Simulation summary

crystal, case, theory, remark, +3/+2 transition level above the VBM of bixbyite In2O3 [eV]
V_O–2H complex near the a-Al2O3/bixbyite In2O3(001) interface, at a depth of 7.3 Å from interface 1 in bixbyite In2O3, r²SCAN, one site in one model; a metastable level in HSE06; the passivant doesn't stay bonded at the defect; the same calculation in HSE06 missed its lab check, 1.25